{"compound": "pseudomorphic Fe on Pt(111)", "method": "RPBE", "remark": "the same calculation in r2SCAN+rVV10 missed its lab check on wetting", "per-atom energy of deposited monolayer 1 relative to the unstrained bulk metal (negative if the film wets the substrate) [eV]": 0.17, "differential formation energy per atom of monolayer 2 (reference: unstrained bulk metal) [eV]": 0.10, "differential formation energy per atom of monolayer 3 (reference: unstrained bulk metal) [eV]": 0.18, "change in surface energy on adding the first monolayer, relative to the bulk metal [J/m2]": 0.39, "energy released per atom on forming the first monolayer from free gas-phase atoms (positive if exothermic) [eV]": 4.10, "energy per film atom to move the first monolayer from on top of the substrate to just below its top layer [eV]": -0.93}
{"compound": "pseudomorphic Al film on Pt(100)", "method": "r2SCAN+rVV10", "remark": "this method missed its lab check on wetting", "per-atom energy of deposited monolayer 1 relative to the unstrained bulk metal (negative if the film wets the substrate) [eV]": -1.48, "differential formation energy per atom of monolayer 2 (reference: unstrained bulk metal) [eV]": -0.30, "differential formation energy per atom of monolayer 3 (reference: unstrained bulk metal) [eV]": -0.01, "change in surface energy on adding the first monolayer, relative to the bulk metal [J/m2]": -3.07, "energy released per atom on forming the first monolayer from free gas-phase atoms (positive if exothermic) [eV]": 5.22, "energy per film atom to move the first monolayer from on top of the substrate to just below its top layer [eV]": -1.44}
{"compound": "pseudomorphic Ir on Pt(111)", "method": "PBEsol", "remark": "the same calculation in r2SCAN+rVV10 missed its lab check on wetting", "per-atom energy of deposited monolayer 1 relative to the unstrained bulk metal (negative if the film wets the substrate) [eV]": 0.57, "differential formation energy per atom of monolayer 2 (reference: unstrained bulk metal) [eV]": -0.09, "differential formation energy per atom of monolayer 3 (reference: unstrained bulk metal) [eV]": 0.00, "change in surface energy on adding the first monolayer, relative to the bulk metal [J/m2]": 1.36, "energy released per atom on forming the first monolayer from free gas-phase atoms (positive if exothermic) [eV]": 7.81, "energy per film atom to move the first monolayer from on top of the substrate to just below its top layer [eV]": -0.41}
{"compound": "pseudomorphic Zn film on Ag(110)", "method": "rev-vdW-DF2", "remark": "the same calculation in r2SCAN+rVV10 missed its lab check on wetting", "per-atom energy of deposited monolayer 1 relative to the unstrained bulk metal (negative if the film wets the substrate) [eV]": -0.20, "change in surface energy on adding the first monolayer, relative to the bulk metal [J/m2]": -0.27, "energy released per atom on forming the first monolayer from free gas-phase atoms (positive if exothermic) [eV]": 1.31, "energy per film atom to move the first monolayer from on top of the substrate to just below its top layer [eV]": 0.12}
{"compound": "pseudomorphic Ti film on Hf(0001)", "method": "PBEsol", "remark": "the same calculation in r2SCAN+rVV10 missed its lab check on wetting", "per-atom energy of deposited monolayer 1 relative to the unstrained bulk metal (negative if the film wets the substrate) [eV]": 0.20, "differential formation energy per atom of monolayer 2 (reference: unstrained bulk metal) [eV]": 0.10, "differential formation energy per atom of monolayer 3 (reference: unstrained bulk metal) [eV]": 0.15, "change in surface energy on adding the first monolayer, relative to the bulk metal [J/m2]": 0.38, "energy released per atom on forming the first monolayer from free gas-phase atoms (positive if exothermic) [eV]": 5.62, "energy per film atom to move the first monolayer from on top of the substrate to just below its top layer [eV]": -0.10}
{"compound": "pseudomorphic Fe film on Au(110)", "method": "PBEsol", "remark": "the same calculation in r2SCAN+rVV10 missed its lab check on wetting; a form with a torn or sheared substrate is lower", "per-atom energy of deposited monolayer 1 relative to the unstrained bulk metal (negative if the film wets the substrate) [eV]": 1.05, "change in surface energy on adding the first monolayer, relative to the bulk metal [J/m2]": 1.43, "energy released per atom on forming the first monolayer from free gas-phase atoms (positive if exothermic) [eV]": 4.60}
{"compound": "pseudomorphic Re film on Au(110)", "method": "rev-vdW-DF2", "remark": "the same calculation in r2SCAN+rVV10 missed its lab check on wetting; includes a change of the substrate itself; a form with a torn or sheared substrate is lower", "per-atom energy of deposited monolayer 1 relative to the unstrained bulk metal (negative if the film wets the substrate) [eV]": 3.07, "differential formation energy per atom of monolayer 2 (reference: unstrained bulk metal) [eV]": -0.30, "change in surface energy on adding the first monolayer, relative to the bulk metal [J/m2]": 4.08, "energy released per atom on forming the first monolayer from free gas-phase atoms (positive if exothermic) [eV]": 5.01, "energy per film atom to move the first monolayer from on top of the substrate to just below its top layer [eV]": -0.87}
{"compound": "pseudomorphic Pd on Ir(110)", "method": "PBEsol", "remark": "the same calculation in r2SCAN+rVV10 missed its lab check on wetting", "per-atom energy of deposited monolayer 1 relative to the unstrained bulk metal (negative if the film wets the substrate) [eV]": -0.66, "differential formation energy per atom of monolayer 2 (reference: unstrained bulk metal) [eV]": -0.16, "differential formation energy per atom of monolayer 3 (reference: unstrained bulk metal) [eV]": 0.09, "change in surface energy on adding the first monolayer, relative to the bulk metal [J/m2]": -1.02, "energy released per atom on forming the first monolayer from free gas-phase atoms (positive if exothermic) [eV]": 5.10, "energy per film atom to move the first monolayer from on top of the substrate to just below its top layer [eV]": 1.09}
{"compound": "pseudomorphic Pd film on Ag(110)", "method": "RPBE", "remark": "the same calculation in r2SCAN+rVV10 missed its lab check on wetting; this method wrongly makes the bulk metal magnetic", "per-atom energy of deposited monolayer 1 relative to the unstrained bulk metal (negative if the film wets the substrate) [eV]": 0.25, "differential formation energy per atom of monolayer 2 (reference: unstrained bulk metal) [eV]": 0.18, "differential formation energy per atom of monolayer 3 (reference: unstrained bulk metal) [eV]": 0.08, "change in surface energy on adding the first monolayer, relative to the bulk metal [J/m2]": 0.31}
{"compound": "pseudomorphic Fe film on Co(0001)", "method": "rev-vdW-DF2", "remark": "the same calculation in r2SCAN+rVV10 missed its lab check on wetting; a layer relaxed to another structure in this method", "per-atom energy of deposited monolayer 1 relative to the unstrained bulk metal (negative if the film wets the substrate) [eV]": 0.20, "differential formation energy per atom of monolayer 2 (reference: unstrained bulk metal) [eV]": 0.12, "change in surface energy on adding the first monolayer, relative to the bulk metal [J/m2]": 0.59, "energy released per atom on forming the first monolayer from free gas-phase atoms (positive if exothermic) [eV]": 4.84, "energy per film atom to move the first monolayer from on top of the substrate to just below its top layer [eV]": -0.04}
{"compound": "pseudomorphic Ni film on Ti(0001)", "method": "PBEsol", "remark": "the same calculation in r2SCAN+rVV10 missed its lab check on wetting; the slab's magnetism may be an artefact", "per-atom energy of deposited monolayer 1 relative to the unstrained bulk metal (negative if the film wets the substrate) [eV]": -0.31, "differential formation energy per atom of monolayer 2 (reference: unstrained bulk metal) [eV]": 0.87, "differential formation energy per atom of monolayer 3 (reference: unstrained bulk metal) [eV]": 0.41, "change in surface energy on adding the first monolayer, relative to the bulk metal [J/m2]": -0.68, "energy released per atom on forming the first monolayer from free gas-phase atoms (positive if exothermic) [eV]": 5.77, "energy per film atom to move the first monolayer from on top of the substrate to just below its top layer [eV]": 0.21}
{"compound": "pseudomorphic Al film on Re(0001)", "method": "r2SCAN+rVV10", "remark": "this method missed its lab check on wetting", "per-atom energy of deposited monolayer 1 relative to the unstrained bulk metal (negative if the film wets the substrate) [eV]": -0.99, "differential formation energy per atom of monolayer 2 (reference: unstrained bulk metal) [eV]": -0.13, "differential formation energy per atom of monolayer 3 (reference: unstrained bulk metal) [eV]": 0.07, "change in surface energy on adding the first monolayer, relative to the bulk metal [J/m2]": -2.42, "energy released per atom on forming the first monolayer from free gas-phase atoms (positive if exothermic) [eV]": 4.73, "energy per film atom to move the first monolayer from on top of the substrate to just below its top layer [eV]": 0.86}
{"compound": "coherent Hf/TaC(100) film-substrate system, with Hf strained to the bare substrate", "method": "RPBE", "remark": "the same calculation in r2SCAN+rVV10 missed its lab check on wetting", "per-atom energy of deposited monolayer 1 relative to the unstrained bulk metal (negative if the film wets the substrate) [eV]": 0.02, "differential formation energy per atom of monolayer 2 (reference: unstrained bulk metal) [eV]": -0.14, "differential formation energy per atom of monolayer 3 (reference: unstrained bulk metal) [eV]": 0.09, "change in surface energy on adding the first monolayer, relative to the bulk metal [J/m2]": 0.03, "energy released per atom on forming the first monolayer from free gas-phase atoms (positive if exothermic) [eV]": 5.87}
{"compound": "pseudomorphic Ni on bare TiN(100)", "method": "r2SCAN+rVV10", "remark": "this method missed its lab check on wetting", "per-atom energy of deposited monolayer 1 relative to the unstrained bulk metal (negative if the film wets the substrate) [eV]": 1.17, "differential formation energy per atom of monolayer 2 (reference: unstrained bulk metal) [eV]": -0.01, "differential formation energy per atom of monolayer 3 (reference: unstrained bulk metal) [eV]": 0.04, "change in surface energy on adding the first monolayer, relative to the bulk metal [J/m2]": 2.10, "energy released per atom on forming the first monolayer from free gas-phase atoms (positive if exothermic) [eV]": 3.68}
{"compound": "pseudomorphic V film on Al(111)", "method": "r2SCAN+rVV10", "remark": "this method missed its lab check on wetting", "per-atom energy of deposited monolayer 1 relative to the unstrained bulk metal (negative if the film wets the substrate) [eV]": 0.80, "differential formation energy per atom of monolayer 2 (reference: unstrained bulk metal) [eV]": -0.12, "differential formation energy per atom of monolayer 3 (reference: unstrained bulk metal) [eV]": 0.11, "change in surface energy on adding the first monolayer, relative to the bulk metal [J/m2]": 1.86, "energy released per atom on forming the first monolayer from free gas-phase atoms (positive if exothermic) [eV]": 4.11, "energy per film atom to move the first monolayer from on top of the substrate to just below its top layer [eV]": -1.03}
{"compound": "pseudomorphic Mg film on Hf(0001)", "method": "r2SCAN+rVV10", "remark": "this method missed its lab check on wetting; the slab's magnetism may be an artefact", "per-atom energy of deposited monolayer 1 relative to the unstrained bulk metal (negative if the film wets the substrate) [eV]": -0.48, "differential formation energy per atom of monolayer 2 (reference: unstrained bulk metal) [eV]": -0.12, "differential formation energy per atom of monolayer 3 (reference: unstrained bulk metal) [eV]": -0.06, "change in surface energy on adding the first monolayer, relative to the bulk metal [J/m2]": -0.88, "energy released per atom on forming the first monolayer from free gas-phase atoms (positive if exothermic) [eV]": 2.30, "energy per film atom to move the first monolayer from on top of the substrate to just below its top layer [eV]": 0.95}